DFT results

- orthorhombic PtEr7S5 (Cmcm, No. 63): DFT (r2SCAN) (remark: 4f moments left out) total magnetic moment per atom 0.00 Bohr magnetons per atom
- monoclinic K2Ni2C12O12·2H2O (P2_1/c, No. 14): DFT (r2SCAN) (remark: the magnetic order is undecided) total magnetic moment per atom 0.06 Bohr magnetons per atom
- tetragonal In2Eu2Ca2N (I4_1/amd, No. 141): DFT (r2SCAN) (remark: the magnetic order is undecided) total magnetic moment per atom 0.00 Bohr magnetons per atom
- monoclinic Rh3SrSb2 (C2/m, No. 12): DFT (PBEsol) total magnetic moment per atom 0.00 Bohr magnetons per atom
- orthorhombic Si2S (Cmcm, No. 63): HSE06+D3 total magnetic moment per atom 0.00 Bohr magnetons per atom
- cubic Ag3Mg5 (Im-3m, No. 229): DFT (r2SCAN) total magnetic moment per atom 0.00 Bohr magnetons per atom
- LaMgTl (P-62m): DFT (r2SCAN) total magnetic moment per atom 0.00 Bohr magnetons per atom
- monoclinic In7Mg16YP8N32 (Cm, No. 8): r²SCANh total magnetic moment per atom 0.00 Bohr magnetons per atom
- LiGe2Te3 (C2/m): r²SCAN+rVV10 total magnetic moment per atom 0.00 Bohr magnetons per atom
- monoclinic LiNO2·H2O (P2_1/c, No. 14): r²SCAN+D4 total magnetic moment per atom 0.00 Bohr magnetons per atom
- BaNb2O4 (Pbcm): hybrid DFT (HSE06) total magnetic moment per atom 0.00 Bohr magnetons per atom
- hexagonal SnPt: r²SCAN+rVV10 total magnetic moment per atom 0.00 Bohr magnetons per atom
- monoclinic Cu2YO4 (C2/c, No. 15): DFT (r2SCAN) total magnetic moment per atom 0.00 Bohr magnetons per atom
- RuSi2 (Cmce): r²SCANh total magnetic moment per atom 0.00 Bohr magnetons per atom
- rhombohedral Nb15Ba24SbO64 (R3m, No. 160): DFT (r2SCAN) total magnetic moment per atom 0.00 Bohr magnetons per atom
- tetragonal InNi6Te2 (I4mm, No. 107): DFT (r2SCAN) (remark: the magnetic order is undecided) total magnetic moment per atom 0.00 Bohr magnetons per atom